Calculated properties

DFT-PBE gives FeNiSi (Cmcm) (remark: not the ground state; doubtful: it includes the strain energy of another functional's geometry) a mixing energy relative to Fe2Si and Ni2Si in the I4/mmm structure of 59.40 meV/atom.